adsorbate-free amorphous InGaZnO₄, etch step *In + *OH + HBr(g) → *In-Br + H2O(g) (HBr turning OH into H2O, with its Br going to In; once the site has reacted with 1 HBr), lateral cell area of 1.16 nm²; ωB97M-V//r²SCAN+rVV10 (remark: not checked against measurements; one patch of a glass that a learned potential made; other bonds change too; the reference surface relaxed to a lower form); reaction energy (from the separated reactants to the separated products): -0.30 eV; reaction energy (from the separated reactants to the adsorbed products, before desorption): -1.68 eV; desorption energy of the gaseous product: 1.38 eV
isolated slab with 6 metal-atom layers built from bulk ferroelectric Pca21 HfO₂ in the (100) orientation, polar c axis, coverage of 4 H₂O per 25 Å² on each face; r²SCAN+rVV10 (remark: not checked against measurements); effective coordination number in cation layer 1 (counted from the surface, mean of both faces): 6.8; effective coordination number in cation layer 2 (counted from the surface, mean of both faces): 6.8; effective coordination number in cation layer 3 (counted from the surface, mean of both faces): 6.8
MgO [Fm-3m], Pt on Mg's site, neutral, 2 unpaired electrons; HSE06 hybrid DFT; on-site force constant of Pt (in any direction): 16.8 eV/Å²
dititanium nitride [P4₂/mnm, no. 136], Mo on the Ti site (Mo_{Ti}), chemical potentials bounded by the elemental phases or spontaneous vacancy formation, competing compounds not considered; optB86b-vdW on r²SCAN geometries (remark: not checked against measurements); solution energy (Ti-rich, Mo from bulk Mo): 1.26 eV; solution energy (N-rich, Mo from bulk Mo): -0.92 eV
pair of neutral Te and Bi atoms in vacuum, pair energy minus the sum of the isolated-atom energies, lowest state found; scalar-relativistic Hartree-Fock (remark: not checked against measurements); interaction energy (0.9 Å apart): 617.3 eV; interaction energy (1 Å apart): 393.9 eV; interaction energy (1.1 Å apart): 254.1 eV
monoclinic zirconium(IV) oxide, C on the O site paired with a vacancy on the O sublattice (C_{O}–V_{O}), charge -1, spin 1/2, on the O site with 4 Zr at a mean 2.21 Å and the O site with 3 Zr at a mean 2.09 Å, about C1 symmetry, nucleus: Zr with 6 O at 2.10 to 2.30 Å and 1 C at 2.19 Å, 6.19 Å from the atom with the most spin; DD-PBE0 on HSE06 geometries (remark: hardly checked against measurements for such a metal; the orbital term is left out, and may be large; the isotropic part lacks core polarization); axial ⁹¹Zr hyperfine coupling b (A∥ = a + 2b): -1.39 MHz
the gas-phase reaction WCl5 + Si(OOH)(OSiH3)3 → W(OOSi(OSiH3)3)Cl4 + HCl, second reactant: a molecular model of a hydroperoxide; surface modeled: silica; r²SCAN-D4//ωB97X-D3(BJ) (remark: not checked against measurements; strong spin-orbit coupling is left out); activation enthalpy at 298 K (from separated reactants, doublet path): -12.5 kJ/mol
Au_6/θ-TaN(0001):NH (1 ML, on the next N sites), before reaction with the surface; RPBE (remark: the same calculation in r2SCAN+rVV10 missed its lab check; a larger cell may hold a lower, longer shape; an idealized termination); energy of the heaped or upright form less the flat-lying form: 0.16 eV
a-InGaZnO (In:Ga:Zn = 3:1:2), Zn atom (bonded to 4 O at 1.94 to 2.03 Å), no defects, quench #3; LAK on r²SCAN geometries (remark: such values missed their lab check; a learned potential made the glass); quadrupole coupling C_Q of ⁶⁷Zn: 21.3 MHz
Si(CF₃)(g) dissociating to Si(g) and CF₃(g); ωB97M-V//ωB97X-D3(BJ) (remark: not checked against measurements); bond dissociation energy at 0 K: 2.93 eV
interstitial C at the asymmetric 70° grain boundary (10 -6 -4 1)/(8 -6 -2 -9) in hcp Ru, site ranked 79 of 94 from the most stable by a learned potential, 0.99 solute atoms per nm²; r2SCAN meta-GGA; shortest C-Ru distance: 1.97 Å; Bader charge of the C solute: -0.87 e; Voronoi volume of the C solute: 8.2 Å³
2H-WSe2 [P63/mmc], N on Se's site next to interstitial H, 2H polytype, at the measured lattice, charge 0, atom: W with 1 N at 2.10 Å and 5 Se at 2.53 Å, 2.1 Å from the defect; r²SCAN ΔSCF (remark: such values missed their lab check, which had only other elements); core-level W 4f binding-energy shift (relative to the perfect crystal): 0.12 eV; initial-state part of the W 4f shift (relative to the perfect crystal): 0.10 eV; final-state (screening) part of the W 4f shift (relative to the perfect crystal): 0.02 eV